Computed values

When FeCoIr2Be2Si2 [P-4m2] is calculated with DFT (r2SCAN), the ρλ along the worst axis is 16.0 ×10⁻¹⁶ Ω m².

We ran DFT (r2SCAN) on LuMn6Sn6 [P6/mmm] and found that its DOS(EF) is 0.51 per eV per atom.

When lithium copper arsenide (Li2CuAs) [P63/mmc] is calculated with DFT (r2SCAN), the ρλ along the worst axis is 166 ×10⁻¹⁶ Ω m².

We ran hybrid DFT (HSE06) on thallium indium oxide (Tl3InO6) [R-3] and found that its theoretical band gap Eg is 0.79 eV.

When CsRbCN2 [Cm] is calculated with DFT (r2SCAN), the N 2p electron count per atom (filled states) is 4.1 and the barycentre of the filled part of the N 2p band referenced to the valence band edge Ev is -2.51 eV.

We ran DFT (r2SCAN) on intermetallic Mg3Pd4 [R-3] and found that its interband imaginary permittivity ε″ at 0.5 eV is 96, its interband imaginary permittivity ε″ at 0.75 eV is 50, its interband imaginary permittivity ε″ at 1 eV is 30, its interband imaginary permittivity ε″ at 1.25 eV is 21, its interband imaginary permittivity ε″ at 1.5 eV is 17 and its interband imaginary permittivity ε″ at 2 eV is 13.

We ran DFT (r2SCAN) on Li5URh6 [Cmmm] and found that its ε1 at 633 nm is -3.2 and its ε″(633 nm) is 25.

When Ba3Zn2Sb2As2 [C2/m] is calculated with r²SCAN+rVV10, the CIELAB lightness L* is 70, the a* (CIELAB colour) is -3, the CIE 1976 b* coordinate is -1 and the CIELAB chroma is 3.

We ran hybrid DFT (HSE06) on iron gold antimonide (FeAuSb6) [C2/m] and found that its theoretical band gap Eg is 0.00 eV.

We ran r²SCAN+U+rVV10 on potassium lead titanium bromide (KPb2TiBr8) [P-1] and found that its Ti-projected spin moment magnitude from a calculation with spin-orbit coupling is 0.88 Bohr magnetons and its net spin moment μS from a spin-orbit calculation is 1.00 μB per formula unit.

When intermetallic Ag4ZnGa7 [P-3m1] is calculated with DFT (r2SCAN), the unscreened Drude plasma energy is 7.50 eV, the minimum unscreened plasma energy over polarizations is 5.66 eV, the lowest plasmon frequency is 12.17 eV, the localized surface plasmon resonance quality factor −ε1/ε2 at 633 nm is 1.2, the solar absorptance of an opaque sample is 17 % and the luminous transmittance T_lum for a 10 nm thin film is 15 %.

We ran r²SCAN+rVV10 on C14H28N2O12Zn [P-1] and found that its volume per atom is 8.4 Å^3/atom.

When radium rhodium oxide (RaRh4O8) [R-3m] is calculated with DFT (r2SCAN), the radium electric field gradient (Vzz) is -40.6 ×10²¹ V/m² and the EFG asymmetry (Ra) is 0.00.

When yttrium ruthenium telluride (Y4RuTe3) [Cmmm] is calculated with r²SCAN+rVV10, the DOS(EF) is 0.62 per eV per atom.

When C16H30N2O4 [C2] is calculated with r²SCAN+rVV10, the incompressibility is 11 GPa.

We ran r²SCAN+rVV10 on C3H3AgN2O3S [P21/c] and found that its average Bader volume of Ag is 21.3 Å³, its average Bader volume of C is 9.6 Å³, its average Bader volume of O is 15.6 Å³, its average Bader volume of N is 11.7 Å³, its average Bader volume of H is 4.2 Å³ and its average Bader volume of S is 4.9 Å³.